Calculated properties

At the HSE06 with spin–orbit coupling level, holes in BaZnO2 (P3121) shows a Seebeck coefficient at 600 K (doping 1e+18 per cm³) of 814 μV/K, a Seebeck coefficient at 600 K (doping 1e+19 per cm³) of 616 μV/K, a Seebeck coefficient at 600 K (doping 1e+20 per cm³) of 419 μV/K and a Seebeck coefficient at 600 K (doping 1e+21 per cm³) of 228 μV/K.